When AgZn5 (No. 189) is calculated with RPA@r²SCAN, the enthalpy of formation is -0.1 eV atom⁻¹.
We ran r2SCAN on Sc4CoAu2Ga (R-3m) and found that its unit-cell edge length a is 4.701 Å, its unit-cell parameter c is 22.84 Å, its crystal density is 8.006 g cm⁻³ and its average nearest-neighbor distance ⟨dNN⟩ is 2.790 Å.